First-principles data

Ca2Si (Fm-3m) by DD-r2SCANH → minimum direct energy gap less the fundamental gap with the dielectric-dependent hybrid DD-r²SCANH 0.02 eV
scheelite-type CaMoO4 (I41/a) by DD-r2SCANH with spin-orbit coupling → minimum direct energy gap less the fundamental gap with the dielectric-dependent hybrid DD-r²SCANH 0.00 eV